Ir(acac)(CO)2 + Si2H6 → Ir(SiH3)2(acac)(CO)2 (oxidative addition, gas phase), acac: acetylacetonate; r²SCAN-D4//ωB97X-D3(BJ) (remark: the same calculation in ωB97M-V missed its lab check on activation energies); activation enthalpy at 298 K (from separated reactants, singlet path) 69.9 kJ/mol
the gas-phase reaction Ta(N(CH3)2)5 → TaH(N(CH3)2)4 + CH3NCH2; RPBE//PBE0-D3(BJ) (remark: the same calculation in ωB97M-V missed its lab check on main-group barriers); activation enthalpy at 298 K (one step) 149.3 kJ/mol
gas-phase silylation reaction TiBr4 + Si2H6 → Ti(SiH3)Br3 + SiH3Br; PW6B95-D3(BJ)//ωB97X-D3(BJ) (remark: not checked against measurements); activation enthalpy at 298 K (from separated reactants, singlet path) 135.4 kJ/mol
the gas-phase addition MoOF4 + CH3OH → Mo(CH3O)(OH)F4; ωB97M-V//ωB97X-D3(BJ) (ωB97X-V for some structures) (remark: not checked against measurements); activation enthalpy at 298 K (from separated reactants, singlet path) 85.1 kJ/mol